Calculated properties

Calculations on a Mn dopant on a C site in 3C-SiC (F-43m) (charge +2, 3 unpaired electrons, Mn relaxed off the site, like an interstitial beside a vacancy, no free-carrier scattering, 1e20 defects/cm³) with PBEsol (partly with r2SCAN force constants) + T-matrix and Boltzmann transport (remark: the same calculation in r2SCAN missed its lab check on dopants that give free carriers; the defect's scattering is probably a little low; leaves out scattering by the defect's spin or reorientation; from a small supercell, whose images affect the defect strongly) yield a ⟨τ_ph-def⁻¹⟩ at 2 THz of 1.4 ns⁻¹, a ⟨τ_ph-def⁻¹⟩ at 3 THz of 27 ns⁻¹, a ⟨τ_ph-def⁻¹⟩ at 4 THz of 170 ns⁻¹, a ⟨τ_ph-def⁻¹⟩ at 6 THz of 180 ns⁻¹, a ⟨τ_ph-def⁻¹⟩ at 8 THz of 210 ns⁻¹ and a ⟨τ_ph-def⁻¹⟩ at 12 THz of 190 ns⁻¹.